Formula & Space group & Case & Method & Specific surface energy [J/m2] \\
\hline
Li₃ZnAl₂ (101) & P2₁/m, monoclinic & - & r2SCAN & 0.66 \\
D022 NbAl3 & I4/mmm & (112) surface & r2SCAN+rVV10 & 2.02 \\